Simulation summary

GGA-PBEsol run on monoclinic Al3NAsSb (No. 8), neutral V_Al (site 1 of 6), 36-atom cell, from the pure elements (remark: doubtful) finished: formation energy = 1.03 eV
r2SCAN+D3(BJ) run on Mg5ZnO6 (P4/mmm) finished: computed widest gap near the Fermi level = 3.651 eV, computed gap between filled and empty levels = 3.651 eV
GGA-PBEsol run on tetragonal Mg2NiAg (No. 123), Au_Ag, 1 in 8 finished: density of states within about 0.4 eV of the Fermi level = 0.414 states/eV per atom
r2SCAN+SOC run on rhombohedral PdNi2Ge4 (No. 166) finished: density of states within about 0.4 eV of the Fermi level = 0.330 states/eV per atom
HSE run on rhombohedral Ba2Au3 (No. 166), neutral O_i, 35-atom cell, Au-rich (remark: doubtful: it includes the strain energy of another functional's geometry) finished: formation energy = -3.13 eV
mBEEF run on tetragonal Ag2TeI4 (No. 87), P_Te, 1 in 4 finished: net spin moment of the cell = 0.997 μB, largest spin moment on one atom = 0.378 μB
r²SCAN run on ReOF2 (C2/m), sheet, 2 layers finished: density of states within about 0.2 eV of the Fermi level = 0.179 states/eV per atom
MACE-MPA-0+D3(BJ) (machine-learned potential) run on trigonal MgCd3Zn2S6 (No. 157) finished: formation energy = -0.86 eV per atom
HSE run on LuAu3, thin (100)-oriented layer, about 7 Å thick, with Ag for the outermost Au finished: computed band gap = 0.00 eV
r²SCAN run on rhombohedral La2AsBi(11-20) slab (No. 166), 8.9 Å film finished: surface energy = 0.99 J/m²
r²SCAN run on tetragonal Sr2AuGa4Ge3 (No. 115), neutral Xe_i, 40-atom cell finished: largest shift of a host atom = 1.468 Å
r²SCAN run on cubic RhZn7 (No. 225), neutral Rh_Zn (next to 12 Zn), 32-atom cell finished: mean outward shift of the defect site's first shell of neighbours = -0.029 Å, largest shift of a host atom = 0.029 Å